DFT results

With DFT-r2SCAN, we obtain for the neutral Y self-interstitial in Y$_{6}$NiSb$_{2}$ (P$\bar{6}$2m, hexagonal) (relative to the pure elements, supercell of 27 atoms) (remark: doubtful) an E$_{form}$ of 2.54 eV. With SevenNet-0 (machine-learned potential), we obtain for a neutral Ti-on-Hf antisite in Hf4TiCN4 (I4/m) (30-atom cell, from the pure elements) an E$_{form}$ of 0.07 eV. Calculations on a neutral vacant Ir site in Ti$_{2}$FeIr (Fm$\bar{3}$m, cubic) (relative to the pure elements, supercell of 32 atoms) with SevenNet-0 (machine-learned potential) yield an E$_{form}$ of 2.47 eV. With DFT-PBEsol, we obtain for a neutral Sc-on-Cu antisite (site 3 of 3) in CaSc2Cu9 (C2/m) (36-atom cell, from the pure elements) an E$_{form}$ of 0.51 eV. With DFT (LDA), we obtain for a neutral vacant Ag site in BaSrPdAg (F$\bar{4}$3m, cubic) (relative to the pure elements, supercell of 32 atoms) (remark: doubtful: it includes the strain energy of another functional's geometry) an E$_{form}$ of 0.36 eV. With SevenNet-l3i5+D3(BJ) (machine-learned potential), we obtain for a neutral Zr vacancy in ZrTeSe4 (C2/m) (36-atom cell, from the pure elements) (remark: doubtful: the cell, or its vacuum, may be too small for this result) an E$_{form}$ of 5.63 eV. Calculations on a neutral Ba vacancy in Ba2Pd3AgIn4 (C222) (30-atom cell, from the pure elements) with DFT-PBEsol yield an E$_{form}$ of 3.06 eV. With DFT-r2SCAN, we obtain for a neutral Pd antisite on the Se site in K$_{2}$Pd$_{3}$Se$_{4}$ (Fddd, orthorhombic) (relative to the pure elements, supercell of 36 atoms) an E$_{form}$ of 2.26 eV. Calculations on a neutral Hf vacancy in Sc4Hf3ZrN8 (R-3m) (32-atom cell, from the pure elements) with PET-OMAD-S (machine-learned potential) yield an E$_{form}$ of 4.76 eV. Calculations on a neutral Ca antisite on the Pt site (4-fold site) in Ca$_{2}$RhPt$_{3}$Si$_{4}$ (P$\bar{4}$m2, tetragonal) (relative to the pure elements, supercell of 40 atoms) with DFT-PBEsol yield an E$_{form}$ of 3.44 eV. Calculations on a neutral vacant Rh site in Rh$_{3}$Pt (P6$_{3}$/mmc, hexagonal) (supercell size: 24 atoms, chemical potential limit: Pt-rich) with r2SCAN+SOC (remark: doubtful: it includes the strain energy of another functional's geometry) yield an E$_{form}$ of 1.05 eV. With DFT-PBEsol, we obtain for a neutral vacant Sb site in LaYSbTe (R3m, rhombohedral) (relative to the pure elements, supercell of 28 atoms) an E$_{form}$ of 3.51 eV. With PET-MAD-S 1.6 (machine-learned potential), we obtain for a neutral Pd interstitial in Ba8Pd3Cu (R-3m) (24-atom cell, from the pure elements) an E$_{form}$ of -0.92 eV. With r2SCAN-L, we obtain for a neutral vacant Ru site in Ba$_{2}$TiRuO$_{6}$ (P4/mmm, tetragonal) (relative to the pure elements, supercell of 40 atoms) (remark: doubtful: it includes the strain energy of another functional's geometry) an E$_{form}$ of 3.11 eV. Calculations on a neutral vacant Cd site in Cd$_{4}$FeOSe$_{4}$ (I$\bar{4}$, tetragonal) (relative to the pure elements, supercell of 30 atoms) with DFT-PBEsol yield an E$_{form}$ of 1.45 eV. With DFT-r2SCAN, we obtain for a neutral H interstitial in Zr5Pb3 (P63/mcm) (32-atom cell, Pb-rich) an E$_{form}$ of -0.29 eV.